Rb2Hg3Se4 (space group P-1) was studied in r2SCAN+rVV10, where its net magnetic moment μ equals 0.0 μB per atom.
Within DFT (r2SCAN), ordered Mg0.5Zn0.5Se2C2N2 (space group P-1) is found to have a net magnetic moment μ of 0.0 μB per atom.
Within r2SCAN+rVV10, AgBrCl6 (space group R-3) is found to have a net magnetic moment μ of 0.0 μB per atom.
InSn2Cl5 (space group P2_1/c) was studied in DFT (r2SCAN), where its net magnetic moment μ equals 0.0 μB per atom.
Within r2SCAN+rVV10, Cs2Pt3Te4 (space group Fmmm) is found to have a net magnetic moment μ of 0.0 μB per atom.
BaAg2CuTe3 (space group C2/m) was studied in DFT (r2SCAN), where its net magnetic moment μ equals 0.0 μB per atom.
Within DFT (r2SCAN), Cs2WO4 (space group P-3m1) is found to have a net magnetic moment μ of 0.0 μB per atom.
ThBeAlC2 (space group P3m1) was studied in vdW-DF-cx, where its net magnetic moment μ equals 0.0 μB per atom.
Within r2SCAN+rVV10, RbAgAu2Te2 (space group C2/m) is found to have a net magnetic moment μ of 0.0 μB per atom.
CaNbPt (space group F-43m) was studied in DFT (r2SCAN), where its net magnetic moment μ equals 0.0 μB per atom.
BaHgSn (space group P6_3mc) was studied in r2SCAN+rVV10, where its net magnetic moment μ equals 0.0 μB per atom.
RaCeO3 (space group Pm-3m) was studied in DFT (r2SCAN), where its net magnetic moment μ equals 0.0 μB per atom.
Ra3Ir4Ge4 (space group I-43m) was studied in DFT (r2SCAN), where its net magnetic moment μ equals 0.0 μB per atom.
Within r2SCAN+U, Na2BeVF6 (space group Fm-3m) (remark: the magnetic order is undecided) is found to have a net magnetic moment μ of 0.3 μB per atom.
KIrTe2 (space group P-3m1) was studied in DFT (r2SCAN), where its net magnetic moment μ equals 0.0 μB per atom.
Within DFT (r2SCAN), BaIrSi3 (space group I4mm) is found to have a net magnetic moment μ of 0.0 μB per atom.
Na3MoO4Cl (space group P-43m) was studied in DFT (r2SCAN), where its net magnetic moment μ equals 0.0 μB per atom.
Within DFT (r2SCAN), Hg2Nb2O7 (space group P4_12_12) is found to have a net magnetic moment μ of 0.0 μB per atom.
Within r2SCAN+rVV10, Cs3Cu3Sb2 (space group R-3m) is found to have a net magnetic moment μ of 0.0 μB per atom.
antimony oxychloride (space group Ama2) was studied in r2SCAN+D4, where its net magnetic moment μ equals 0.0 μB per atom.
Pt3Ga7 (space group Im-3m) was studied in DFT (r2SCAN), where its net magnetic moment μ equals 0.0 μB per atom.
NaBe2As2 (space group I4/mmm) was studied in DFT-PBEsol, where its net magnetic moment μ equals 0.0 μB per atom.
Within DFT (r2SCAN), Y2PaNH4 (space group R3m) is found to have a net magnetic moment μ of 0.0 μB per atom.
Within DFT (r2SCAN), ThSiS (space group Imm2) is found to have a net magnetic moment μ of 0.0 μB per atom.
AgTaSiO5 (space group Cc) was studied in DFT (r2SCAN), where its net magnetic moment μ equals 0.0 μB per atom.
Sc2CI2 (space group P-3m1) was studied in r2SCAN+rVV10, where its net magnetic moment μ equals 0.0 μB per atom.
BaPb2S3 (space group Cmcm) was studied in r2SCAN+rVV10, where its net magnetic moment μ equals 0.0 μB per atom.
RuIrSb2 (space group P2_1/m) was studied in r2SCAN+rVV10, where its net magnetic moment μ equals 0.0 μB per atom.
YZr2 (space group P6/mmm) was studied in DFT (r2SCAN), where its net magnetic moment μ equals 0.0 μB per atom.
Within DFT (r2SCAN), Tl4(BO3)Cl (space group Amm2) is found to have a net magnetic moment μ of 0.0 μB per atom.
V14OsSb (space group R-3m) was studied in DFT (r2SCAN), where its net magnetic moment μ equals 0.0 μB per atom.
thorium dicarbide (space group I4/mmm) was studied in DFT-PBEsol, where its net magnetic moment μ equals 0.0 μB per atom.